First-principles data

Task: estimate the rev-vdW-DF2 result for adsorbed CHCCHCO on Si-terminated CoSi2(111).
Answer: shortest C-Si distance (adsorbate C, surface Si) 1.87 angstrom, shortest C-Co distance (adsorbate C, surface Co) 2.01 angstrom, shortest O-Si distance (adsorbate O, surface Si) 1.73 angstrom, d(C–H) in the adsorbate 1.10 angstrom, maximum C–C bond distance in the adsorbate 1.45 angstrom and d(C–O) in the adsorbate 1.38 angstrom

Q: What does rev-vdW-DF2 give for CH2CCC on the mixed nickel/silicon-terminated NiSi (111) surface?
A: The shortest C-Si distance (adsorbate C, surface Si) is 1.87 angstrom, the shortest C-Ni distance (adsorbate C, surface Ni) is 2.08 angstrom, the maximum C–C bond distance in the adsorbate is 1.48 angstrom and the d(C–H) in the adsorbate is 1.09 angstrom.